First-principles data

According to r2SCAN meta-GGA, S2 Te1 Y4 (space group #166) (remark: the magnetic order is undecided) has a magnetization M of 0.03 μB/atom.

At the r2SCAN meta-GGA level, Cu5 Pt4 (space group #139) shows a magnetization M of 0.00 μB/atom.